First-principles data

OFR2 run on Ti2TaC2N (space group P-3m1), neutral N-on-C antisite, 24-atom cell, from the pure elements (remark: doubtful: it includes the strain energy of another functional's geometry) finished: defect formation enthalpy ΔH_f = -1.33 eV
r2SCAN run on Hf2 Si1 (space group I4/mcm, No. 140), scandium dopant on a hafnium site (Sc_Hf), 1 in every 16 substituted finished: near-Fermi-level density of states (DOS, window half-width ≈ 0.4 eV) = 0.467 states/eV per atom
HSE06 run on AgGaS2 (space group Pmn21) finished: calculated minimum direct energy gap = 0.869 eV; vs expt.: AgGaS2 (chalcopyrite, I-42d): band gap 2.6 eV (direct, approximate)
SCAN run on Pt1 Si3 Y2 (space group P6/mmm, No. 191), titanium dopant on an yttrium site (Ti_Y) (next to 12 Si), 1 in every 8 substituted finished: near-Fermi-level density of states (DOS, window half-width ≈ 0.4 eV) = 0.306 states/eV per atom
HSE06 run on Mo1 P2 V1 (space group P-3m1, No. 164) finished: calculated band gap E_g = 0.00 eV
r2SCAN+rVV10 run on Br2 Cl4 Cs2 S1 (space group I4/mmm, No. 139), selenium dopant on a bromine site (Se_Br), 1 in every 8 substituted finished: total spin magnetic moment of the cell = 1 Bohr magnetons, max. atomic spin moment m_s = 0.453 Bohr magnetons
rMS-RPBEl run on Bi1 In2 Sb1 Sn2 (space group P-4m2, No. 115) (remark: doubtful) finished: near-Fermi-level density of states (DOS, window half-width ≈ 0.4 eV) = 0.332 states/eV per atom
PET-MAD-S 1.6 (machine-learned potential) run on Li1 Pd3 Sr3 (space group Cmcm, No. 63) finished: Debye characteristic temperature from elastic data = 208.8 K